DFT results

compound	space group	system	method	remark	result
gas-phase bond fission of AlCl(NiPr2) yielding Al(NiPr2) + Cl	-	-	B2GP-PLYP-D3(BJ)//ωB97X-D3(BJ)	not checked against measurements	BDE(0 K) 3.33 eV
gaseous SiMe3(OAc)	-	-	PBE0-D3(BJ)	-	total dipole moment 1.83 D; E(HOMO) -7.83 eV; calculated ε_LUMO − ε_HOMO 7.56 eV; vibrational zero-point energy 427.7 kJ mol⁻¹; S° at T = 298 K 441 J/(mol K); harmonic wavenumber of the most intense infrared absorption 869 cm-1
MeCp adsorbed on Si-terminated ZrSi2(021) (axes c < a < b)	-	-	rev-vdW-DF2	-	q_ads (Bader) -0.64 e; work-function difference between the surface with and without the adsorbate, one adsorbate per 0.92 nm² -0.65 eV; largest harmonic frequency of the adsorbed species 3120 cm-1
aqueous conversion of [CeCl2(H2O)7]⁺ (capped square antiprismatic, doublet) to [CeCl2(H2O)6]⁺ (square antiprismatic, doublet)	-	any H2O consumed or released counted as liquid water	PBE0-D3(BJ)/SMD//B3LYP-D4 with no outer waters	not checked against measurements	standard Gibbs free energy change at 25 °C -1.6 kJ mol⁻¹
gas-phase fragmentation of the LuBr3⁻ anion to Br⁻ and neutral LuBr2	-	-	ωB97M-V//ωB97X-D3(BJ)	not checked against measurements	reaction energy for dissociation at 0 K 2.83 eV
am-InGaZnO4	-	H atom (neighbours Zn at 1.98 Å (which has 4 O); nearest O at 2.37 and 2.39 Å) with the most spin in its sphere at interstitial H (charge 0; as H on metal; nearest metals Zn at 2.0 Å, Ga at 2.3 Å, Ga at 2.5 Å, Zn at 2.6 Å and Zn at 2.7 Å)	r²SCAN	a learned potential made the glass; the structure isn't a minimum in HSE06; this form is never the stable one in HSE06	¹H isotropic hyperfine coupling constant 1131 MHz; smallest-magnitude principal value of the ¹H hyperfine tensor 1129 MHz; intermediate-magnitude principal value of the ¹H hyperfine tensor 1132 MHz; ¹H HFCC (largest-magnitude principal component) 1133 MHz
gas-phase reaction CdEt2 → CdEt + Et	-	-	ωB97M-V//PBE0-D3(BJ)	this method missed its lab check	bond dissociation enthalpy at 298 K 234.0 kJ mol⁻¹; ΔG_r at 298 K and 1 bar 180 kJ mol⁻¹; ΔG_r at 500 K and 1 bar 142 kJ mol⁻¹; ΔG_r at 700 K and 1 bar 104 kJ mol⁻¹
amorphous Si3N4 with 4.3 NH2 and 4.3 NH per nm²	-	tetrakis(dimethylamido)hafnium adsorbed on a full inhibitor layer of benzotriazole (bound by benzotriazole + NH2* → C6H4N3* + NH3; 3.4 per nm²), 1.16 nm² cell	transition-state theory on r2SCAN+rVV10	not checked against measurements; one patch of a glass that a learned potential made; the slab has a lower form; with estimated vibrations	log10 of the molecular desorption rate constant in s⁻¹ at 150 °C 11.7
breaking of the Ta-O bond in a cluster model of Ta2O5, TaO(OH)2-OTaO(OH)2, on reaction with HF in the aqueous phase	-	microsolvated by 3 extra waters, 1 mol/L etchant, metal binds the entering ligand first	ωB97M-V/C-PCM//B3LYP-D4	this method missed its lab check; the metal has fewer neighbors than in many solids, so may react far more easily than its film; the metal may hold too few waters; ωB97M-V's barriers on metals are below measured ones; forms with a further bridge, which can be much lower, were left out	activation free energy at 25 °C (largest rise from the reactants or any earlier minimum) 123.4 kJ mol⁻¹; log10 of the per-bond transition state theory rate in s⁻¹ at 25 °C in 1 M etchant -8.8
pristine Pt(111) surface	-	reaction HfCl4 → HfCl3* + Cl* (dissociative adsorption), 1.07 nm² simulation cell	r2SCAN+rVV10	its electronic state is in doubt	TS bond length of the Hf–Cl bond that is cleaved 3.16 Å; lower limit of the transition-state imaginary frequency 64 cm-1
polar orthorhombic (Pca21) Hf0.75Zr0.25O2 with uncompensated vacancies on 1.56% of the O sites	-	stress-free, one quasi-random Hf24Zr8O63 cell, single domain, axis 1 the long one and 3 along the polarization as counted from fluorite	HSE06	not checked against measurements	elastic stiffness constant C11 373 GPa; elastic stiffness constant C22 411 GPa; elastic stiffness constant C33 396 GPa; elastic stiffness constant C23 130 GPa; elastic stiffness constant C13 106 GPa; elastic stiffness constant C12 143 GPa
Mo(110)-(2×1)-O (θ = 1/2, 3-fold hollow sites)	-	Zn atom (in C2H5Zn; bonded to C, and to 3 Mo of the surface) of reacted ZnEt2 (split into C2H5Zn (on Mo) and C2H5 (on Mo)), at a coverage of 0.89/nm²	r2SCAN ΔSCF on r2SCAN+rVV10 geometries	not checked against measurements; other products may be lower	core-level Zn 2p3/2 binding-energy shift (relative to Zn bonded to 2 C in gaseous ZnEt2, after adding the adsorbate-free surface's work function) -1.93 eV; initial-state part of the Zn 2p3/2 shift (relative to Zn bonded to 2 C in gaseous ZnEt2, after adding the adsorbate-free surface's work function) 1.08 eV; final-state (screening) part of the Zn 2p3/2 shift (relative to Zn bonded to 2 C in gaseous ZnEt2, after adding the adsorbate-free surface's work function) -3.01 eV
CF3 adsorbed on bare NiAl(110)	-	coverage 1.08 per nm², intact	rev-vdW-DF2	at best metastable, as a reacted form is lower in r2SCAN+rVV10	shortest interfacial C-Al bond, adsorbate C to substrate Al 2.09 Å
oxidation in water of the germanium–hydrogen bond of Ge(GeH3)(OH)2-H, a cluster representing germanium, by H2O2	-	etchant conc. 1 M, single-step oxidation, 3 added explicit H₂O	r2SCAN-D4/SMD//B3LYP-D4	this method missed its lab check; B3LYP-D4 and ωB97M-V disagree, so the saddle may be misplaced; ωB97M-V's barriers for Ge and SiGe are far above those from measured etch rates	activation free energy at 25 °C (largest rise from the reactants or any earlier minimum) 82.2 kJ mol⁻¹; log10 of the per-bond transition state theory rate in s⁻¹ at 25 °C in 1 M etchant -1.6
amorphous HfO2 with 6.7 F per nm²	-	ligand transfer F* + HCl → Cl* + HF, which hands Cl to a top Hf atom (originally bonded to 5 F and 1 O), 1.19 nm² cell	r2SCAN+rVV10	one patch of a glass that a learned potential made; the surface is metastable, as it has a lower form	q_TS(Hf) of the reacting atom (Bader) 2.81 e; q_TS(F) of the reacting atom (Bader) -0.72 e; q_TS(H) of the reacting atom (Bader) 0.51 e; q_TS(Cl) of the reacting atom (Bader) -0.51 e
Al7BN8	Cm	Ge_B, chemically ordered alloy, elemental reservoirs (Δμ_i = 0 for all species)	rev-vdW-DF2 with HSE06 band edges	not checked against measurements	defect formation energy at mid-gap 0.65 eV; thermodynamically stable charge state at E_F = E_VBM + E_g/2 1 e
low quartz (SiO2)	-	B_i, charge +3, C2 symmetry, local vibrational mode: the highest of 4, in a phonon gap	r²SCAN	its lab check passed, but had no case like this	harmonic wavenumber ν̃ 988 cm-1; harmonic wavenumber ν̃ after ¹¹B → ¹⁰B isotope substitution of the defect boron atom 1002 cm-1
hcp Ru	P63/mmc	H migration by the interstitial mechanism, path: the lowest for long-range travel along one line	PBEsol	this method missed its lab check	migration volume (positive if pressure raises the barrier) 1.0 Å^3; dE_m/dε for in-plane biaxial strain, (001) plane (ε > 0 in tension) -79 meV/%; dE_m/dε (uniaxial stress ∥ [100], tensile ε > 0) -29 meV/%
gas-phase dissociation AlH2(tBu) → AlH(tBu) + H	-	-	B2GP-PLYP-D3(BJ)//ωB97X-D3(BJ)	not checked against measurements	BDE(0 K) 3.48 eV
reaction [AsCl(OH)2](aq) ⇌ [AsOCl(OH)]⁻(aq) + H⁺(aq)	-	-	r2SCAN-D4/SMD//B3LYP-D4 with 12 explicit outer waters	the same calculation in ωB97M-V/SMD missed its lab check; the method's mean absolute error on like measurements is 2.6 log units	pKa (25 °C) 5.2
GaSb	-	Zn_Ga	HSE06	-	Zn–Sb nearest-neighbour bond length for charge -1 2.61 Å; displacement of Zn from the lattice site in charge state -1 0.03 Å
otherwise clean Si0.5Ge0.5(001)-2×1	-	reaction Cl* + H* → HCl(g) (recombinative desorption) at neighbouring atoms of two dimers in one row (Si-Cl and Si-H), 2.46 nm² cell	HSE06-D3(BJ)//r2SCAN+rVV10	not checked against measurements; one random arrangement of the alloy	energy change of reaction, final state = separated products 2.57 eV
OH on an initially clean (111) surface of Cu2O	-	not dissociated, surface concentration 0.81E14 cm-2	r2SCAN+rVV10	not checked against measurements; the gap nearly closes, so it's sensitive to the cell and method; distant slab atoms move, so it may depend on the cell's size; the surface is metastable, as it has a lower form	ΔE_ads (negative means binding) -3.20 eV
rutile TiO2	-	(111) film at 0% biaxial strain, space group P42/mnm, the ideal rutile cell's axes a ≤ b, single domain at 0 K and fixed strain	r2SCAN+rVV10 with PBEsol's Born charges and ε∞	this method missed its lab check; undoped rutile TiO2 comes out much too soft	mean static relative permittivity 326; total (electronic + ionic) out-of-plane dielectric constant 360; a-axis static dielectric constant 272; static permittivity in the b direction 272; static relative permittivity along the c axis 435
splitting of chemisorbed Mo(OH)Cl4 into adsorbed MoOCl4 and a hydrogen adatom on Si-terminated MoSi2(112) with the tetragonal structure	-	-	harmonic transition-state theory on r2SCAN+rVV10//rev-vdW-DF2	the same calculation in rev-vdW-DF2 missed its lab check on barriers; the surface itself rearranges	log10 of the reverse reaction rate per site in s⁻¹ at unit coverages and 300 °C 1.3
Cu	Fm-3m	pair of substitutional magnesium (replacing copper) and interstitial oxygen atoms, cell with 108 lattice sites, defect–defect distance 4.07 Å, 1 bridging host atom, O 6-fold coordinated to Cu	RPBE on rescaled r2SCAN geometries	not checked against measurements	binding energy E_b (positive values indicate an attractive interaction) 0.022 eV
amorphous indium-zinc oxide (1:3 In:Zn)	-	In atom (with a share of the trapped electrons; neighbours O at 2.20, 2.21, 2.32 and 2.32 Å; nearest metal Zn at 2.87 Å; 1.9 Å from the defect) at an O vacancy (charge 0; the missing O was bonded to 1 In and 3 Zn; nearest metals Zn at 1.7 Å, In at 1.9 Å, Zn at 1.9 Å, Zn at 2.2 Å and Zn at 3.0 Å)	r2SCAN ΔSCF	not checked against measurements; a learned potential made the glass; it may ionize in a larger cell	In 3d XPS binding energy shift vs. the mean over In atoms in the defect-free film -0.46 eV
monoclinic Ga2O3	-	C_O-F_O associate, charge 0, spin 1/2, on the O site with 3 Ga at a mean 1.91 Å and the O site with 3 Ga at a mean 1.87 Å, about C1 symmetry, nucleus: Ga with 1 C at 1.87 Å and 3 O at 1.87 to 1.90 Å, 1.87 Å from the atom with the most spin	r2SCAN on HSE06 geometries	this charge is never the stable one; the isotropic part lacks core polarization; in a test radical the isotropic part was over 25% off the all-electron value	isotropic hyperfine parameter a(⁶⁹Ga) -198 MHz; axial hyperfine coupling constant b of ⁶⁹Ga (with A∥ = a + 2b) 7.08 MHz
additional lithium atom in the amorphous GeO2 matrix	-	net charge +1, Fermi energy at midgap, cell average over ground-state sites	r2SCAN+rVV10 on r2SCAN geometries	not checked against measurements; a learned potential made the glass	solution energy relative to bulk Li -3.52 eV; solution energy referenced to the isolated Li atom -5.14 eV
GaN	-	O_i, spin magnetic moments of 1 and 0 μB in charge states +1 and 0, respectively	HSE06	the same atoms are lower as another defect	(0/+) charge transition level above the VBM 1.16 eV; (0/+) charge transition level below the CBM 2.06 eV
TaCl5 on the fully Si–OH terminated 4H-SiC(0001) surface	-	not dissociated, surface concentration 1.02E14 cm-2	r2SCAN+rVV10	an idealized termination	minimum non-bonding separation of adsorbate Ta from surface O 3.60 Å; largest change in tantalum-chlorine bond length on adsorption 0.040 Å
isolated neutral Cr–Tc atom pair	-	lowest state found, referenced to the free atoms	scalar-relativistic MP2	not checked against measurements	interatomic potential at 0.7 Å 524.7 eV; interatomic potential at 0.8 Å 288.6 eV; interatomic potential at 0.9 Å 162.5 eV; interatomic potential at 1 Å 91.99 eV; interatomic potential at 1.1 Å 50.36 eV